rVV10 gives Hf<sub>3</sub>S<sub>5</sub>Se (space group Cm) a compression modulus of 38 GPa.

DFT (LDA) gives BaP<sub>2</sub>Zr (space group R-3m) a density of electronic states g(E) within roughly 0.2 eV on either side of the Fermi level of 0.203 states/eV per atom and a mean Fermi speed of 5.499 10⁵ m/s.

DFT-r2SCAN gives InIrRuTi (space group F-43m) a VRH Poisson's ratio of 0.292, a longitudinal wave speed c<sub>L</sub> in a polycrystal of 5.498 km s⁻¹, a shear sound speed (polycrystalline) of 2.982 km s⁻¹ and a θ<sub>D</sub> from the mean sound velocity of 397.0 K.

r2SCAN+D3(BJ) gives antimonselite (antimony triselenide) (under biaxial strain of -2% in the (100) plane) an E(ε) − E(0) of 5.268 meV per atom and a mean in-plane stress (negative in compression) of -1.540 GPa.